Simulation summary

gaseous CF3CH2OCF2CHF2, name: 1,1,2,2-tetrafluoroethyl 2,2,2-trifluoroethyl ether by binary-encounter-Bethe (BEB) theory on G0W0 levels//ωB97X-D3(BJ) (remark: not checked against measurements) => kiz (Maxwellian, Te = 2 eV) 4.3e-17 m³/s, kiz (Maxwellian, Te = 3 eV) 7e-16 m³/s, kiz (Maxwellian, Te = 5 eV) 8e-15 m³/s, kiz (Maxwellian, Te = 10 eV) 6.6e-14 m³/s
gaseous ReI, name: rhenium monoiodide by binary-encounter-Bethe (BEB) theory on G0W0 levels//ωB97X-D3(BJ) (remark: not checked against measurements; a ground state's spin is unsure) => kiz (Maxwellian, Te = 2 eV) 1e-15 m³/s, kiz (Maxwellian, Te = 3 eV) 6.1e-15 m³/s, kiz (Maxwellian, Te = 5 eV) 3e-14 m³/s, kiz (Maxwellian, Te = 10 eV) 1.2e-13 m³/s
gaseous ReS, name: rhenium monosulfide by binary-encounter-Bethe (BEB) theory on G0W0 levels//ωB97X-D3(BJ) (remark: not checked against measurements; a ground state's spin is unsure) => kiz (Maxwellian, Te = 2 eV) 9.3e-16 m³/s, kiz (Maxwellian, Te = 3 eV) 5.6e-15 m³/s, kiz (Maxwellian, Te = 5 eV) 2.7e-14 m³/s, kiz (Maxwellian, Te = 10 eV) 1.1e-13 m³/s
gaseous Cu(acac)(PMe3), name: (acetylacetonato)(trimethylphosphine)copper by binary-encounter-Bethe (BEB) theory on G0W0 levels//ωB97X-D3(BJ) (remark: not checked against measurements) => kiz (Maxwellian, Te = 2 eV) 1.3e-15 m³/s, kiz (Maxwellian, Te = 3 eV) 8.1e-15 m³/s, kiz (Maxwellian, Te = 5 eV) 4.6e-14 m³/s, kiz (Maxwellian, Te = 10 eV) 2.3e-13 m³/s
gaseous GeCl2(PMe3), name: dichloro(trimethylphosphine)germanium by binary-encounter-Bethe (BEB) theory on G0W0 levels//ωB97X-D3(BJ) (remark: not checked against measurements) => kiz (Maxwellian, Te = 2 eV) 9.3e-16 m³/s, kiz (Maxwellian, Te = 3 eV) 6.7e-15 m³/s, kiz (Maxwellian, Te = 5 eV) 4e-14 m³/s, kiz (Maxwellian, Te = 10 eV) 1.9e-13 m³/s
gaseous Rh(MeCp)(C4H6), name: (butadiene)(methylcyclopentadienyl)rhodium by binary-encounter-Bethe (BEB) theory on G0W0 levels//ωB97X-D3(BJ) (remark: not checked against measurements) => kiz (Maxwellian, Te = 2 eV) 2e-15 m³/s, kiz (Maxwellian, Te = 3 eV) 1.2e-14 m³/s, kiz (Maxwellian, Te = 5 eV) 5.9e-14 m³/s, kiz (Maxwellian, Te = 10 eV) 2.6e-13 m³/s
gaseous SnF3I, name: trifluoroiodotin by binary-encounter-Bethe (BEB) theory on G0W0 levels//ωB97X-D3(BJ) (remark: not checked against measurements) => kiz (Maxwellian, Te = 2 eV) 1.5e-16 m³/s, kiz (Maxwellian, Te = 3 eV) 1.5e-15 m³/s, kiz (Maxwellian, Te = 5 eV) 1.2e-14 m³/s, kiz (Maxwellian, Te = 10 eV) 6.7e-14 m³/s
gaseous HfI(NMe2)2, name: bis(dimethylamido)iodohafnium by binary-encounter-Bethe (BEB) theory on G0W0 levels//ωB97X-D3(BJ) (remark: not checked against measurements) => kiz (Maxwellian, Te = 2 eV) 2.2e-15 m³/s, kiz (Maxwellian, Te = 3 eV) 1.2e-14 m³/s, kiz (Maxwellian, Te = 5 eV) 5.6e-14 m³/s, kiz (Maxwellian, Te = 10 eV) 2.4e-13 m³/s